First-principles data

- thallium magnesium zinc hydride Tl₂MgZnH₆ (Fm3̄m), +2.4% biaxial strain in the (110) plane: mBJ mh* (harmonic average over directions) 0.520 m_e
- lanthanum yttrium aluminum oxide LaYAl₂O₆ (P4/mmm): r2SCAN+rVV10 mh* (harmonic average over directions) 0.838 m_e
- scandium phosphate (I4̄): GGA-PBEsol (remark: doubtful) mh* (harmonic average over directions) 1.998 m_e, elastic constant C11 57.95 GPa, elastic constant C12 13.52 GPa, elastic constant C13 29.15 GPa, elastic constant C33 51.95 GPa, νH 0.323
- GaAlP2 (P3m1), +0.5% uniaxial strain along [0001]: GLLB-SC mh* (harmonic average over directions) 0.362 m_e
- tetragonal calcium chloride, at 1.5 GPa: GGA-PBEsol mh* (harmonic average over directions) 1.999 m_e
- strontium lead fluoride Sr₃PbF₈ (Pm3̄m): GGA-PBE mh* (harmonic average over directions) 2.632 m_e, Voigt–Reuss–Hill shear modulus 29.11 GPa, Young's modulus (Voigt–Reuss–Hill average) 76.12 GPa, elastic constant C11 112.2 GPa, elastic constant C12 42.72 GPa
- YScAlN3 (C2/m): PW91 mh* (harmonic average over directions) 0.393 m_e
- scandium tantalum niobium oxide Sc₂TaNbO₈ (C2): GGA-PBEsol (remark: doubtful) mh* (harmonic average over directions) 2.191 m_e